We ran PBE on IrPt (space group P-6m2) (3/3 superlattice) and found that its density of states within about 0.4 eV of the Fermi energy is 1.461 states/eV per atom. When MoReSSeTe2 (space group P3m1) (1/1 superlattice) is calculated with rev-vdW-DF2, the density of states within about 0.4 eV of the Fermi energy is 0.467 states/eV per atom. We ran revTPSS on Th2P2SeS (space group P4mm) (1 + 1 superlattice) (remark: doubtful: the cells may differ in a second way, such as a distortion that only some of them made, so their differences needn't come from the stated change) and found that its density of states within about 0.4 eV of the Fermi energy is 0.308 states/eV per atom. We ran LDA on NiSn (space group P63/mmc) and found that its density of states within about 0.4 eV of the Fermi energy is 0.515 states/eV per atom. We ran PBE on YAl2SiGe (space group P-3m1) (2 + 2 superlattice) and found that its density of states within about 0.4 eV of the Fermi energy is 0.288 states/eV per atom. We ran r2SCAN+rVV10 on ordered Hf0.5Ti0.5NbCN (space group P3m1) (1/1 superlattice) and found that its density of states within about 0.4 eV of the Fermi energy is 0.233 states/eV per atom. When ordered NiCuAl0.5In0.5 (space group P3m1) (1/1 superlattice) is calculated with PW91, the density of states within about 0.4 eV of the Fermi energy is 0.643 states/eV per atom. We ran PBE on HfTiB2 (space group Pmc21) and found that its density of states within about 0.4 eV of the Fermi energy is 0.519 states/eV per atom. When NiB (space group Cmcm) is calculated with rSCAN, the density of states within about 0.4 eV of the Fermi energy is 0.287 states/eV per atom. We ran PBEsol on B4DyIr6Lu (space group P6/mmm) (1/1 superlattice) and found that its density of states within about 0.4 eV of the Fermi energy is 0.742 states/eV per atom, its DOS spin polarization near EF is -53.02 % and its maximum site-projected spin moment is 4.693 Bohr magnetons. When CoMnNi6 (space group Amm2) is calculated with r2SCAN+rVV10, the density of states within about 0.4 eV of the Fermi energy is 0.933 states/eV per atom, the DOS spin polarization near EF is -66.11 % and the maximum site-projected spin moment is 3.422 Bohr magnetons. We ran LDA on 6R-S2Ta and found that its density of states within about 0.4 eV of the Fermi energy is 0.508 states/eV per atom.